Calculated properties

compound & space group & system & theory & result \\
\hline
ordered CrP$_{0.5}$As$_{0.5}$ & Pmn2$_1$ & - & PET-OMat-S (machine-learned potential) & mean atomic volume 13.3 A^3/atom \\
ordered WS$_{1.5}$Se$_{0.5}$ & Pmn2$_1$ & two-dimensional (2D) nanosheet, 1L & HSE03 & calculated bandgap energy 2.24 eV \\
ordered Hf$_{0.8}$Ti$_{0.2}$S$_2$ & C2/m & two-dimensional (2D) nanosheet, 1L & PBE+D3(BJ) & cleaving energy 0.42 J/m² \\
tin monocarbide & P6$_3$mc & N$_\text{C}$ (site 1 of 2), 1-in-16 replacement & r²SCAN & lattice parameter along the a axis 3.573 Å; c 11.68 Å; mean dopant-site bond length (CN = 4) 2.204 Å; volume change per atom 0.353 % \\